Computed values

| Formula | Case | Functional | Remark | Charge state of lowest formation energy with E_F at the germanium valence band edge [e] | Stable charge state at the Ge CBM [e] |
|---|---|---|---|---|---|
| H_i in the interfacial region of SiO2 on Ge(001) | within amorphous SiO2, 1.0 Å off interface 2, attached to 1 O in charge state q = +1, to 1 Ge in charge state q = -1 | TASK | one site in one model; shallow levels aren't counted; its rebonding leaves an atom further out short of a bond; its depth differs with its charge | 1 | -1 |
| O vacancy with added H and F near the interface of GeO2 on Ge(001) | z = 0.4 Å into amorphous GeO2, with z = 0 at interface 1 | HSE06 | one site in one model; shallow levels aren't counted | 2 | 0.00 |